DFT results

amorphous oxide of Ga and Zn in the atomic ratio 5:1, Ga atom (bonded to 4 O; 2.83 Å from the defect) at interstitial H (charge -1; as H on metal; nearest metals Ga at 1.6 Å, Ga at 2.6 Å, Ga at 2.7 Å, Ga at 2.8 Å and Zn at 2.9 Å)
functional: HSE06 on r2SCAN geometries
remark: such values missed their lab check; a learned potential made the glass; usually not the lowest form at this charge
quadrupole interaction constant C_Q of the ⁷¹Ga nucleus: 5.5 MHz

amorphous indium gallium zinc oxide with an atomic ratio of In:Ga:Zn = 4:2:3, Ga atom (bonded to 4 O and 1 H; to 4 O without the defect; 1.76 Å from the defect) at an O vacancy with one H 3.7 Å away (charge -1; as H on metal; the missing O was bonded to 1 In, 1 Ga and 2 Zn; the metals nearest to the vacant site are Zn at 1.6 Å, In at 2.0 Å, In at 2.2 Å, Zn at 2.3 Å and Ga at 3.0 Å)
functional: HSE06 on r2SCAN geometries
remark: such values missed their lab check; a learned potential made the glass; it may ionize in a larger cell; metals trap two of the electrons, and in HSE06 such forms are almost never as stable as charge +1
quadrupole interaction constant C_Q of the ⁷¹Ga nucleus: 10.0 MHz

Ga2O3 in the amorphous phase, Ga atom (bonded to 4 O; to 5 O without the defect; 2.20 Å from the defect) at an O vacancy (charge +2; the missing O was bonded to 3 Ga; nearest metals Ga at 1.9 Å, Ga at 2.2 Å, Ga at 2.9 Å, Ga at 3.0 Å and Ga at 3.2 Å)
functional: r²SCAN
remark: such values missed their lab check; a learned potential made the glass; includes a lasting rearrangement of the glass
quadrupole interaction constant C_Q of the ⁷¹Ga nucleus: 18.7 MHz
η (EFG): 0.25

amorphous oxide of In and Ga in the atomic ratio 1:5, Ga atom (bonded to 4 O; 3.85 Å from the defect) at an O vacancy (charge 0; the missing O was bonded to 1 In and 2 Ga; nearest metals Ga at 1.3 Å, Ga at 1.8 Å, In at 2.4 Å, Ga at 3.3 Å and Ga at 3.6 Å)
functional: HSE06 on r2SCAN geometries
remark: such values missed their lab check; a learned potential made the glass
quadrupole interaction constant C_Q of the ⁷¹Ga nucleus: -17.6 MHz

amorphous indium gallium zinc oxide with an atomic ratio of In:Ga:Zn = 1:3:6, Ga atom (bonded to 4 O; 3.74 Å from the defect) at an O vacancy holding one H (charge +1; as H on metal; the missing O was bonded to 2 Ga and 2 Zn; nearest metals Zn at 1.8 Å, Ga at 1.9 Å, Ga at 2.4 Å, Zn at 2.4 Å and Ga at 3.5 Å)
functional: r²SCAN
remark: such values missed their lab check; a learned potential made the glass
quadrupole interaction constant C_Q of the ⁷¹Ga nucleus: 17.1 MHz
η (EFG): 0.83

amorphous oxide of Ga and Zn in the atomic ratio 1:2, Ga atom (bonded to 5 O; 3.55 Å from the defect) at an O vacancy (charge 0; the missing O was bonded to 4 Zn; nearest metals Zn at 1.5 Å, Zn at 1.6 Å, Zn at 1.9 Å, Zn at 2.2 Å and Zn at 3.1 Å)
functional: LAK on r2SCAN geometries
remark: such values missed their lab check; a learned potential made the glass
quadrupole interaction constant C_Q of the ⁷¹Ga nucleus: 22.3 MHz

amorphous In-Ga oxide (In:Ga = 1:2), Ga atom (with a share of the trapped electrons; neighbours O at 1.87, 1.99 and 2.07 Å; nearest metal In at 2.62 Å; 1.78 Å from the defect) at an O vacancy holding one H (charge -1; as H on metal; the missing O was bonded to 2 In and 1 Ga; nearest metals In at 1.6 Å, Ga at 1.8 Å, In at 2.5 Å, Ga at 3.1 Å and Ga at 3.3 Å)
functional: LAK on r2SCAN geometries
remark: such values missed their lab check; a learned potential made the glass; metals trap two of the electrons, and in HSE06 such forms are almost never as stable as charge +1
quadrupole interaction constant C_Q of the ⁷¹Ga nucleus: -41.6 MHz
η (EFG): 0.15

amorphous Ga-Zn oxide (Ga:Zn = 1:1), Ga atom (bonded to 4 O; 3.94 Å from the defect) at an O vacancy (charge 0; the missing O was bonded to 1 Ga and 3 Zn; nearest metals Zn at 1.4 Å, Zn at 1.8 Å, Zn at 2.1 Å, Ga at 2.2 Å and Ga at 3.5 Å)
functional: r²SCAN
remark: such values missed their lab check; a learned potential made the glass
quadrupole interaction constant C_Q of the ⁷¹Ga nucleus: -14.4 MHz
η (EFG): 0.78